Calculated properties

According to PET-OMat-S (machine-learned potential), FePd$_3$Cu$_3$Al (P$\bar{4}$m2) (biaxially strained by +1.6% in the (001) plane) has an energy difference ΔE with respect to the unstrained lattice of 3.186 meV/atom and a mean in-plane normal stress in the tension-positive convention of 2.265 GPa.

According to DFT (LDA), MgZn$_5$O$_6$ (P31m) (biaxially strained by +1% in the (10$\bar{1}$0) plane) has an energy difference ΔE with respect to the unstrained lattice of 1.299 meV/atom and a mean in-plane normal stress in the tension-positive convention of 1.887 GPa.

According to vdW-DF2, enargite Cu$_3$AsS$_4$ (biaxially strained by -1.5% in the (001) plane) has an energy difference ΔE with respect to the unstrained lattice of 3.356 meV/atom and a mean in-plane normal stress in the tension-positive convention of -1.796 GPa.

At the DFT-PBEsol level, Ba3B6Ge2O16 (P-1) (-2% biaxial strain in the (001) plane) shows an energy difference ΔE with respect to the unstrained lattice of 5.398 meV/atom and a mean in-plane normal stress in the tension-positive convention of -3.686 GPa.

According to PET-OMat-S (machine-learned potential), SrIr$_2$ (Fd$\bar{3}$m) ([111] axis strained uniaxially by -3.6%) has an energy difference ΔE with respect to the unstrained lattice of 10.39 meV/atom and a uniaxial stress (+ tensile, − compressive) of -4.871 GPa.

At the GFN1-xTB (tight binding) level, willemite-II Si$_3$N$_4$ (biaxially strained by +3% in the (001) plane) shows an energy difference ΔE with respect to the unstrained lattice of 17.29 meV/atom and a mean in-plane normal stress in the tension-positive convention of 8.800 GPa.

At the DFT (LDA) level, ordered W$_{0.5}$Mo$_{0.5}$S$_2$ (P$\bar{6}$m2) (biaxially strained by -2% in the (0001) plane) shows an energy difference ΔE with respect to the unstrained lattice of 13.91 meV/atom and a mean in-plane normal stress in the tension-positive convention of -6.847 GPa.

According to PET-OMAD-S (machine-learned potential), Li2TaNbO6 (R3) (+4.5% shear strain between [1-100] and [11-20]) has an energy difference ΔE with respect to the unstrained lattice of 5.169 meV/atom and a shear stress σ$_s$ of 3.480 GPa.

According to DFT-r2SCAN, ReMoO$_6$ (P4/nmm) (-4.5% biaxial strain parallel to (001), zero out-of-plane strain) (remark: doubtful) has an energy difference ΔE with respect to the unstrained lattice of 104.6 meV/atom.

According to rigid-ion Morse (force field), ordered BaZr$_{0.5}$Ti$_{0.5}$O$_3$ (P4/mmm) (under +1.2% shear between [100] and [001]) has an energy difference ΔE with respect to the unstrained lattice of 0.632 meV/atom and a shear stress σ$_s$ of 1.214 GPa.

According to MACE-MPA-0 (machine-learned potential), LiAlTaP$_3$ (Ama2) (under +1.5% shear between [001] and [010]) has an energy difference ΔE with respect to the unstrained lattice of 0.180 meV/atom and a shear stress σ$_s$ of 0.186 GPa.

At the GFN1-xTB (tight binding) level, graphite (C) (P63/mmc) (-1% biaxial strain in the (0001) plane) shows an energy difference ΔE with respect to the unstrained lattice of 8.268 meV/atom and a mean in-plane normal stress in the tension-positive convention of -15.83 GPa.

At the PBE+D3(BJ) level, 1T-SnSe$_2$ (P$\bar{3}$m1) (biaxially strained by -2% in the (0001) plane) shows an energy difference ΔE with respect to the unstrained lattice of 7.909 meV/atom and a mean in-plane normal stress in the tension-positive convention of -2.499 GPa.

At the PET-OMAD-S+D3(BJ) (machine-learned potential) level, KAgAlF5 (Pmmm) (+1.12% shear strain between [001] and [100]) shows an energy difference ΔE with respect to the unstrained lattice of 0.099 meV/atom and a shear stress σ$_s$ of 0.200 GPa.

At the DFT-PBEsol level, In$_3$AsSb$_2$ (I$\bar{4}$m2) (+1.5% biaxial strain parallel to (100), zero out-of-plane strain) shows an energy difference ΔE with respect to the unstrained lattice of 4.730 meV/atom and a mean in-plane normal stress in the tension-positive convention of 1.528 GPa.

According to SevenNet-0 (machine-learned potential), B20 NiSi (P213) (+3% uniaxial strain along [110]) has an energy difference ΔE with respect to the unstrained lattice of 2.120 meV/atom and a uniaxial stress (+ tensile, − compressive) of 1.872 GPa.

At the PET-OMat-S (machine-learned potential) level, HfSiC$_2$ (R3m) (under +1.12% shear between [11$\bar{2}$0] and [1$\bar{1}$00]) shows an energy difference ΔE with respect to the unstrained lattice of 0.422 meV/atom and a shear stress σ$_s$ of 0.983 GPa.

According to EAM (force field), TiTa (Cmmm) (+3% uniaxial strain along [100], other dimensions held) has an energy difference ΔE with respect to the unstrained lattice of 8.390 meV/atom and a uniaxial stress (+ tensile, − compressive) of 5.006 GPa.

At the DFT-PBEsol level, CuCoTiO$_4$ (Imma) (biaxially strained by -1.5% in the (001) plane) shows an energy difference ΔE with respect to the unstrained lattice of 3.929 meV/atom and a mean in-plane normal stress in the tension-positive convention of -4.069 GPa.

According to DFT (LDA), stannite Cu$_2$ZnSnS$_4$ ([001] axis strained uniaxially by +0.8%) has an energy difference ΔE with respect to the unstrained lattice of 0.259 meV/atom and a uniaxial stress (+ tensile, − compressive) of 0.530 GPa.

At the MACE-MPA-0 (machine-learned potential) level, Ti$_2$IrPdSi$_4$ (Pm) (biaxially strained by -3% in the (001) plane) shows an energy difference ΔE with respect to the unstrained lattice of 13.46 meV/atom and a mean in-plane normal stress in the tension-positive convention of -4.975 GPa.

At the DFT-PBE level, ordered In$_{0.5}$Ga$_{0.5}$Se$_{0.25}$Te$_{0.75}$ (Fmm2) ([010] axis strained uniaxially by +3%) shows an energy difference ΔE with respect to the unstrained lattice of 2.177 meV/atom and a uniaxial stress (+ tensile, − compressive) of 0.784 GPa.

According to MEAM (force field), Fe2Co3Ni3 (P-4m2) (+2.25% biaxial strain in the (001) plane, other dimensions held) has an energy difference ΔE with respect to the unstrained lattice of 14.73 meV/atom and a mean in-plane normal stress in the tension-positive convention of 8.768 GPa.

At the PBEsol+D3(BJ) level, chloromagnesite (MgCl$_2$) (biaxially strained by +1% in the (0001) plane) shows an energy difference ΔE with respect to the unstrained lattice of 0.757 meV/atom and a mean in-plane normal stress in the tension-positive convention of 0.854 GPa.